{"formula": "orthorhombic Ta5Ru", "sg": "Cmmm", "case": "(010) slab, 13.7 Å thick layer", "xc": "PBEsol", "surface energy [J m-2]": 2.90}
{"formula": "monoclinic La2PdAl2", "sg": "C2/m", "case": "(001) slab, 9.2 Å thick layer", "xc": "OFR2", "remark": "doubtful: it includes the strain energy of another functional's geometry", "surface energy [J m-2]": 1.02}
{"formula": "monoclinic Ca5Pd2", "sg": "C2/c", "case": "(001) slab, 11.3 Å thick layer", "xc": "PBEsol", "surface energy [J m-2]": 0.78}
{"formula": "RuRhZnSn", "sg": "F-43m", "case": "(110) surface, 8.7 Å film", "xc": "HSE06", "remark": "doubtful: it includes the strain energy of another functional's geometry", "surface energy [J m-2]": 1.80}
{"formula": "tetragonal Pt2ZnGa2", "sg": "P4/mbm", "case": "(100) slab, 3.5 Å thick layer", "xc": "HISS", "remark": "doubtful: it includes the strain energy of another functional's geometry", "surface energy [J m-2]": 1.59}
{"formula": "tetragonal RuNiCuAl2", "sg": "I4mm", "case": "(100) slab, 5.9 Å thick layer", "xc": "r2SCAN", "surface energy [J m-2]": 2.49}
{"formula": "rhombohedral Sc4PdZnGa2", "sg": "R-3m", "case": "(11-20) slab, 9.3 Å thick layer", "xc": "SevenNet-0 (machine-learned potential)", "surface energy [J m-2]": 1.01}
{"formula": "Ni3In", "sg": "I4/mmm", "case": "(100) surface, 5.7 Å film", "xc": "vdW-DF-C09", "remark": "doubtful: it includes the strain energy of another functional's geometry", "surface energy [J m-2]": 2.26}
{"formula": "tetragonal Nb4Ru5Zn", "sg": "P4/mmm", "case": "(101) slab, 12.3 Å thick layer", "xc": "LDA", "remark": "doubtful: it includes the strain energy of another functional's geometry", "surface energy [J m-2]": 3.08}
{"formula": "tetragonal Ta4Rh", "sg": "I4/m", "case": "(110) slab, 10.1 Å thick layer", "xc": "r2SCAN+D3(BJ)-ATM", "surface energy [J m-2]": 3.80}
{"formula": "RaSrCdSb2", "sg": "Cmc21", "case": "(010) surface, 9.4 Å film", "xc": "PET-MAD-S 1.6 (machine-learned potential)", "surface energy [J m-2]": 0.51}
{"formula": "HoAu2In", "sg": "Fm-3m", "case": "(110) surface, 4.9 Å film", "xc": "PBEsol", "surface energy [J m-2]": 0.94}
{"formula": "trigonal NiCu2", "sg": "P-3m1", "case": "(0001) slab, 18.4 Å thick layer", "xc": "r2SCAN+rVV10", "surface energy [J m-2]": 1.97}
{"formula": "La2AuZnSi2", "sg": "P-6m2", "case": "(11-20) surface, 8.5 Å film", "xc": "HSEsol", "remark": "doubtful: it includes the strain energy of another functional's geometry", "surface energy [J m-2]": 1.39}
{"formula": "Mg3Y2", "sg": "P4/mmm", "case": "(110) surface, 10.5 Å film", "xc": "r2SCAN", "surface energy [J m-2]": 0.96}
{"formula": "tetragonal La4YIn5", "sg": "P4/mmm", "case": "(110) slab, 10.8 Å thick layer", "xc": "PBEsol", "surface energy [J m-2]": 0.89}